DFT results

compound	symmetry	theory	remark	result
tetragonal intermetallic Ti3NbFe4	#123	r²SCAN	-	L* (CIELAB colour) 76; color coordinate a* 1; yellowness (b*) 1; C* value in CIELAB color space 2
rhombohedral HfTiCSe	#160	r²SCAN	-	closest Hf–C contact distance 2.24 Å; closest Ti–C contact distance 2.26 Å; closest Ti–Se contact distance 2.64 Å
monoclinic K2Hg(NO3)2	#12	HSE06	-	calculated energy gap 4.05 eV
monoclinic intermetallic CuAg2Au6	#12	r²SCAN	-	N(E_F) 0.26 per eV per atom
tetragonal lanthanum magnesium rhodium germanide (La2MgRh3Ge4)	#115	r²SCAN	-	average net Bader charge per La atom 1.56 e; average net Bader charge per Mg atom 1.55 e; average net Bader charge per Rh atom -0.97 e; average net Bader charge per Ge atom -0.44 e
tetragonal intermetallic YZrRu2	#123	r²SCAN	metallic, and in good metals electrons carry most of the heat	Pugh's ratio B/G 2.18; P-wave velocity V_P 5.34 km s⁻¹; speed of sound (transverse waves) 2.85 km s⁻¹; average acoustic velocity 3.18 km s⁻¹; Debye temperature θ_D 359 K; minimum lattice thermal conductivity 0.88 W/mK
orthorhombic intermetallic In6SnBi2	#38	r2SCAN+rVV10	-	n(In 5s) per atom summed over filled states 1.4; occupied In 5s band center relative to the Fermi level -4.56 eV; n(In 5p) per atom summed over filled states 1.6; n(Sn 5s) per atom summed over filled states 1.4; occupied Sn 5s band center relative to the Fermi level -7.06 eV; n(Sn 5p) per atom summed over filled states 2.6
tetragonal intermetallic LaAgGa5	#123	r²SCAN	-	resistivity–mean free path product along the worst axis 17.8 ×10⁻¹⁶ Ω m²